Computed values

formula & case & method & substitution energy [eV] \\
\hline
Cr3Si-type Mo$_3$Si & $\mathrm{W_{Si}}$, 1 in 8 & PET-OMat-S (machine-learned potential) & 1.46 \\